First-principles data

Task: estimate the DFT-HSE06 result for Al8C3N4 in R-3m.
Answer: D_calc 3.11 g/cc and decomposition energy (negative if stable) 121 meV/atom
When Al8C3N4 (R-3m) is measured, the density is 3.05 g/cm³.

Q: What does DFT-r2SCAN give for SrSc5As5S in P4/mmm?
A: The D_calc is 4.58 g/cc, the decomposition energy (negative if stable) is 81 meV/atom, the cohesive energy per atom is 4.93 eV atom⁻¹ and the electronic DOS g(EF) is 0.08 per eV per atom.

Q: What does DFT-r2SCAN give for InTa2S4 (indium tantalum sulfide) in Pmm2, #25?
A: The D_calc is 6.51 g/cc, the decomposition energy (negative if stable) is 18 meV/atom, the cohesive energy per atom is 5.39 eV atom⁻¹ and the electronic DOS g(EF) is 0.36 per eV per atom.

Task: estimate the DFT-r2SCAN result for BaY4Au4 in Immm.
Answer: D_calc 8.48 g/cc, decomposition energy (negative if stable) 72 meV/atom, cohesive energy per atom 4.36 eV atom⁻¹ and electronic DOS g(EF) 0.95 per eV per atom

Task: estimate the r2SCAN+U result for TiGeO4 in Pmma, #51.
Answer: D_calc 4.66 g/cc and decomposition energy (negative if stable) 53 meV/atom

Task: estimate the DFT-r2SCAN result for Ni3Zn2B (nickel zinc boride) in P4132, #213.
Answer: D_calc 8.40 g/cc, decomposition energy (negative if stable) 30 meV/atom, cohesive energy per atom 4.10 eV atom⁻¹ and electronic DOS g(EF) 0.39 per eV per atom

Q: What does DFT-r2SCAN give for TiV2Tc2Co intermetallic in Pmma, #51?
A: The D_calc is 8.28 g/cc, the decomposition energy (negative if stable) is 24 meV/atom, the cohesive energy per atom is 5.62 eV atom⁻¹ and the electronic DOS g(EF) is 0.40 per eV per atom.

Q: What does DFT-r2SCAN give for Nb2Al in P42/mnm?
A: The D_calc is 6.89 g/cc, the decomposition energy (negative if stable) is -58 meV/atom, the cohesive energy per atom is 5.83 eV atom⁻¹ and the electronic DOS g(EF) is 0.61 per eV per atom.
Experiment gives it a density of 6.9 g/cm³.

Q: What does DFT-r2SCAN give for NiB32As32 in P-43m?
A: The D_calc is 5.26 g/cc, the decomposition energy (negative if stable) is 72 meV/atom and the cohesive energy per atom is 4.59 eV atom⁻¹.

Task: estimate the r2SCAN+rVV10 result for CaY3ZnInSe8 in Pmc21, #26.
Answer: D_calc 4.72 g/cc, decomposition energy (negative if stable) 23 meV/atom and cohesive energy per atom 4.66 eV atom⁻¹

Q: What does DFT-r2SCAN give for SrZrTeO6 in P312?
A: The D_calc is 4.99 g/cc, the decomposition energy (negative if stable) is 25 meV/atom and the cohesive energy per atom is 5.51 eV atom⁻¹.

Q: What does r2SCAN+rVV10 give for RbSbTe2 in R-3m, #166?
A: The D_calc is 5.21 g/cc, the decomposition energy (negative if stable) is -4 meV/atom and the cohesive energy per atom is 2.76 eV atom⁻¹.